Computed values

With GGA-PBEsol, we obtain for SnSi4O9 (space group C2) a computed band gap of 3.39 eV.
With LDA, we obtain for orthorhombic CN₂OS₂ (space group P2₁2₁2₁, #19) a computed band gap of 2.13 eV.